DFT results

* TiPtSe₄ (P2/m, #10): vdW-DF-cx (remark: doubtful: it includes the strain energy of another functional's geometry) ΔHf -0.71 eV/atom
* Mg₂AuCd (Fm-3m, #225): SevenNet-0 (machine-learned potential) ΔHf -0.37 eV/atom
* ScSnSe2I (I-4m2): r2SCAN ΔHf -1.03 eV/atom
* bismuth(III) sulfide (Bi₂S₃), atomically thin sheet: PET-OMat-S (machine-learned potential) ΔHf -0.35 eV/atom